DFT results

Compound  System  Functional  Lowest Wiberg bond order from Sn to the ligand's carbonyl O  Highest Wiberg bond order from Sn to the ligand's carbonyl O  WBI(Sn–OH)  Sn–OH2 Wiberg bond index
[Sn(C5H7O2)(OH)(H2O)]⁰(aq)  distorted seesaw, singlet, ligand bound by 2 carbonyl O; ligand, in any protonation state: acetylacetonate  ωB97M-V/SMD//B3LYP-D4 with no outer waters  0.38  0.40  0.63  0.12